Crystal & Symmetry & System & Theory & Result \\
\hline
trigonal CaZn$_7$O$_8$ & #156 & (10-10)-plane biaxial strain: +1.5% & rigid-ion Morse (force field) & E(ε) − E(0) 2.015 meV/atom; mean in-plane stress (negative in compression) 1.765 GPa \\
tetragonal Cd$_2$SnSiAs$_4$ & #121 & +3.6% axial strain along [100] at fixed cross-section & MACE-MPA-0 (machine-learned potential) & E(ε) − E(0) 6.790 meV/atom; uniaxial stress (+ tensile, − compressive) 2.180 GPa \\
orthorhombic barium disulfide & #71 & (010)-plane biaxial strain: +2.4% & DFT-PBEsol & E(ε) − E(0) 6.389 meV/atom; mean in-plane stress (negative in compression) 1.421 GPa \\
monoclinic Cd$_2$Hg$_2$ZnSe$_5$ & #8 & (001)-plane biaxial strain: +0.75% & PET-OMAD-S (machine-learned potential) & E(ε) − E(0) 0.560 meV/atom; mean in-plane stress (negative in compression) 0.436 GPa \\